Formula; Space group; System; Functional; Remark; Result
MnTe2S6; C2/m; neutral S vacancy (next to 1 Mn), 27-atom cell, from the pure elements; LDA; doubtful: it includes the strain energy of another functional's geometry; defect formation energy 1.25 eV
RuPb2; P4_2/mnm; -; HSE06; -; calculated VBM–CBM gap 0.00 eV